{"compound": "tetragonal CaRu2B2", "space_group": "I4/mmm, No. 139", "method": "PBEsol", "elastic shear modulus [GPa]": 48, "Young's modulus (Y) [GPa]": 124}
{"compound": "3R-AgFeO2", "method": "r2SCAN+U", "elastic shear modulus [GPa]": 41, "Young's modulus (Y) [GPa]": 112}
{"compound": "tetragonal Mg24Zn7MoTe32", "space_group": "P-42m, No. 111", "method": "r2SCAN+rVV10", "elastic shear modulus [GPa]": 14, "Young's modulus (Y) [GPa]": 37}
{"compound": "pyrite-type PtO2", "method": "r2SCAN", "elastic shear modulus [GPa]": 147, "Young's modulus (Y) [GPa]": 377}
{"compound": "Sc3Ir5Si2", "space_group": "P4/mbm", "method": "r2SCAN+rVV10", "elastic shear modulus [GPa]": 114, "Young's modulus (Y) [GPa]": 289}
{"compound": "Y2Nb2C3", "space_group": "C2/m", "method": "r2SCAN", "elastic shear modulus [GPa]": 109, "Young's modulus (Y) [GPa]": 264}
{"compound": "Lu3Ni2Ga4", "space_group": "P-6", "method": "r2SCAN", "elastic shear modulus [GPa]": 49, "Young's modulus (Y) [GPa]": 126}
{"compound": "Ca3Al2Si2", "space_group": "Immm", "method": "r2SCAN", "elastic shear modulus [GPa]": 39, "Young's modulus (Y) [GPa]": 93}
{"compound": "cubic W15Mo16Fe", "space_group": "F-43m, No. 216", "method": "PBEsol", "elastic shear modulus [GPa]": 136, "Young's modulus (Y) [GPa]": 354}
{"compound": "monoclinic Mn13Ge2", "space_group": "C2/m, No. 12", "method": "r2SCAN", "elastic shear modulus [GPa]": 47, "Young's modulus (Y) [GPa]": 119}
{"compound": "triclinic Ga8RhTa7F48", "space_group": "P1, No. 1", "method": "r2SCAN", "elastic shear modulus [GPa]": 3, "Young's modulus (Y) [GPa]": 7}
{"compound": "Sc2NiAl4Si2", "space_group": "I4/mmm", "method": "r2SCAN+rVV10", "elastic shear modulus [GPa]": 70, "Young's modulus (Y) [GPa]": 173}
{"compound": "orthorhombic GdCoAl5", "space_group": "Cmcm, No. 63", "method": "r2SCAN+rVV10", "elastic shear modulus [GPa]": 24, "Young's modulus (Y) [GPa]": 65}
{"compound": "orthorhombic Y2Au", "space_group": "Pnma, No. 62", "method": "r2SCAN", "elastic shear modulus [GPa]": 25, "Young's modulus (Y) [GPa]": 67}
{"compound": "tetragonal ordered Ba0.5Ca0.5Te2", "space_group": "P4/nbm, No. 125", "method": "r2SCAN+rVV10", "elastic shear modulus [GPa]": 22, "Young's modulus (Y) [GPa]": 55}
{"compound": "monoclinic GdBr2Cl", "space_group": "C2/m, No. 12", "method": "r2SCAN+rVV10", "elastic shear modulus [GPa]": 5, "Young's modulus (Y) [GPa]": 14}
{"compound": "orthorhombic Cr2SiB2", "space_group": "Cmmm, No. 65", "method": "r2SCAN", "elastic shear modulus [GPa]": 169, "Young's modulus (Y) [GPa]": 424}
{"compound": "orthorhombic ScGe2", "space_group": "Cmcm, No. 63", "method": "r2SCAN", "elastic shear modulus [GPa]": 60, "Young's modulus (Y) [GPa]": 146}
{"compound": "orthorhombic AgMg2AlSe4", "space_group": "Pmn21, No. 31", "method": "r2SCAN+rVV10", "elastic shear modulus [GPa]": 17, "Young's modulus (Y) [GPa]": 46}
{"compound": "Ti8N5", "space_group": "P-4m2", "method": "r2SCAN", "elastic shear modulus [GPa]": 105, "Young's modulus (Y) [GPa]": 271}
{"compound": "orthorhombic ZrAuAl", "space_group": "Pnma, No. 62", "method": "r2SCAN", "elastic shear modulus [GPa]": 64, "Young's modulus (Y) [GPa]": 167}
{"compound": "tetragonal CaTi4Rh5", "space_group": "P4/mmm, No. 123", "method": "r2SCAN", "elastic shear modulus [GPa]": 47, "Young's modulus (Y) [GPa]": 128}
{"compound": "tetragonal HfPdCu", "space_group": "P4/nmm, No. 129", "method": "r2SCAN", "elastic shear modulus [GPa]": 59, "Young's modulus (Y) [GPa]": 157}
{"compound": "triclinic InSn2Ge4Te8", "space_group": "P-1, No. 2", "method": "r2SCAN+rVV10", "elastic shear modulus [GPa]": 11, "Young's modulus (Y) [GPa]": 28}